Q: What does optB86b-vdW give for a (101) thin film of Al₃Fe₂Mn (approx. thickness: 8 Å, orientation: {310} (parent cubic basis), substitution: In for outermost Al)?
A: The work function Φ is 4.34 eV.

Task: estimate the HSE06 hybrid DFT result for GdO₄Sr₂ in Pbam (remark: doubtful).
Answer: calculated band gap 0.44 eV

Q: What does PBEsol+DMFT give for a neutral Fe-on-Pt antisite in FeRh2Pt in P4/mmm (32-atom cell)?
A: The maximum long-time d-shell magnetic moment in the paramagnetic phase is 2.717 μB and the largest instantaneous d-shell magnetic moment is 2.926 μB.

Task: estimate the r2SCAN-L result for Nb₄O₅ in P4₂/nmc.
Answer: DOS within ~0.4 eV of EF 0.322 states/eV per atom

Task: estimate the DFT (PBEsol) result for a neutral O interstitial (Oᵢ) in MgO₈Zn₇ in C2/m (48-atom simulation cell, with respect to the elemental phases).
Answer: defect formation energy 1.69 eV

Q: What does HSE06 hybrid DFT give for a neutral interstitial H atom (Hᵢ) in Br₆K₂Ru in C2/m (simulation box of 36 atoms) (remark: doubtful)?
A: The calculated width of the largest electronic gap close to EF is 0.933 eV.

Task: estimate the DFT (PBEsol) result for a (112̄0)-oriented surface of CaCuPdZn in R3m (4.3 Å thick film).
Answer: γ_surf 1.12 J/m²

Task: estimate the HSE06 hybrid DFT result for Cd substituting for Zn (site 6 of 6) in ZnO in P3m1 (1 in 18) (remark: doubtful: it includes the strain energy of another functional's geometry).
Answer: substitutional energy 1.26 eV

Q: What does r2SCAN+D3(BJ) give for Bi substituting for Sb (Bi_Sb) (site 2 of 3) in SSb in P3̄m1 (1 out of 18)?
A: The ⟨d⟩ from the doped site to its 6 NNs is 2.844 Å.

Q: What does r2SCAN+D3(BJ) give for a 2D sheet of BrHIY in P3̄m1 (1-layer)?
A: The reciprocal of the direction-averaged inverse hole effective mass is 2.418 m0.

Q: What does DFT (PBEsol) give for Sc3S2 in R-3c?
A: The DOS within ~0.2 eV of EF is 0.772 states/eV per atom, the arithmetic mean of the Voigt and Reuss shear moduli is 36.00 GPa, the modulus of elasticity (Hill average) is 95.79 GPa, the elastic constant C11 is 142.5 GPa, the elastic constant C12 is 70.00 GPa and the elastic constant C13 is 68.18 GPa.

Task: estimate the r2SCAN+SOC result for neutral antisite Pd on the Ru sublattice (Pd_Ru) in PdRuV₆ in Pm3̄ (simulation box of 32 atoms).
Answer: DOS within ~0.4 eV of EF 0.970 states/eV per atom

Task: estimate the r2SCAN meta-GGA result for CrFe₂Mn₅Mo₄ in C2/m (remark: doubtful: the reference from which the result counts may be unsound).
Answer: E_f 0.28 eV atom⁻¹

Q: What does HSE06 hybrid DFT give for a neutral Au interstitial (Auᵢ) in Au₃Zr in Pmmn (simulation box of 32 atoms)?
A: The DOS within ~0.4 eV of EF is 0.318 states/eV per atom.

Task: estimate the r2SCAN meta-GGA result for a (001)-oriented surface of Nb₄Se₈Sn in F4̄3m (15.8 Å thick film).
Answer: work function Φ 4.59 eV

Task: estimate the DFT-LDA result for a (001)-oriented surface of Ge₆MoTi₂ in C222 (6.7 Å thick film).
Answer: calculated band gap 0.00 eV